Computed values

Q: What does r2SCAN+rVV10 give for Eu3Tl2 (C2/c)?
A: The bulk modulus is 32 GPa.